Q: What does HSE06 hybrid DFT give for Y3Li2SrS6 (C2/m)?
A: The ΔHf is -2.1 eV/atom.

Task: estimate the r2SCAN meta-GGA result for VNiO4 (C2/m).
Answer: lattice parameter along the a axis 11.49 angstrom, length of lattice vector b 3.672 angstrom, unit-cell parameter c 6.506 angstrom, volumetric mass density 4.393 g/cc, mean NN distance 1.757 angstrom and β angle of the conventional unit cell 107.1 deg